DFT results

r2SCAN meta-GGA predicts that Co2Pd2Ni5(100) [C2/m] (slab thickness = 10.2 Å) has a WF of 4.44 eV. HSE06 hybrid DFT gives GaAlAs2(11-20) [P-3m1] (slab thickness = 11.2 Å) a DOS within ~0.2 eV of E_F of 0.305 states/eV per atom. r2SCAN meta-GGA gives Hf3N(10-10) [R-3c] (slab thickness = 8.0 Å) a DOS within ~0.2 eV of E_F of 0.677 states/eV per atom. r2SCAN meta-GGA gives Mg4ZnSe5 [I-4m2] an atomic volume of 25.5 Å³ per atom. r2SCAN meta-GGA predicts that the Ga_Cd defect (site 1 of 2) in CdZnS2 [Cm] (1 out of 8) has an a-axis length of 13.16 Å, a cell length b of 3.955 Å, a lattice parameter c of 6.938 Å, an average of the 4 shortest interatomic distances from the doping site of 2.398 Å and a per-atom volume change ΔV/V_0 of -0.167 %. r2SCAN meta-GGA predicts that the Te_S defect in CdZn3S2Se2 [P-4m2] (1 out of 8) has an a-axis length of 4.014 Å, a lattice parameter c of 11.44 Å, an average of the 4 shortest interatomic distances from the doping site of 2.672 Å and a per-atom volume change ΔV/V_0 of 2.301 %. r2SCAN+rVV10 predicts that ZrNi5Al4(110) [P4/mmm] (slab thickness = 6.1 Å) has a surface energy of 1.89 J/m². r2SCAN meta-GGA gives Fr2Tl3I5(010) [C2/m] (slab thickness = 5.1 Å) an ionization potential of 5.30 eV. rVV10 predicts that the neutral Va_Sb defect (site 2 of 3) in Sb3AsTe3 [C2/m] (42-atom simulation cell, with respect to the elemental phases) has a defect formation energy of 0.95 eV. r2SCAN meta-GGA predicts that MnFe4PtNi4 [P4mm] (remark: doubtful) has a lowest zone-centre optic mode frequency (negative when imaginary) of 54.95 cm^-1. r2SCAN meta-GGA gives PtPd2Ge4 [R-3m] an a-axis length of 3.946 Å and a lattice parameter c of 27.25 Å. PET-OMat-S+D3(BJ) (machine-learned potential) gives the neutral Va_Hg defect in BeCdHgS3 [P3m1] (24-atom simulation cell, with respect to the elemental phases) a defect formation energy of 1.95 eV. r2SCAN meta-GGA gives TaNb2HfO8 [Pmmm] (remark: doubtful: the cell and its end members may not have kept one structure) a mixing enthalpy with respect to Pmmm Nb3HfO8 and Pmmm Ta3HfO8 of -2.359 meV atom⁻¹. r2SCAN meta-GGA predicts that the Hf_Cu defect in stannite Cu2HgGeS4 (1 out of 8) has an a-axis length of 5.523 Å, a lattice parameter c of 10.95 Å, an average of the 4 shortest interatomic distances from the doping site of 2.416 Å and a per-atom volume change ΔV/V_0 of 4.809 %. DFT (PBEsol) gives Ta substituting for W in WAs2 [C2/m] (25% Ta) a DOS within ~0.4 eV of E_F of 0.424 states/eV per atom. DFT (PBEsol) predicts that NbW2Mo [Immm] has an atomic volume of 16.0 Å³ per atom.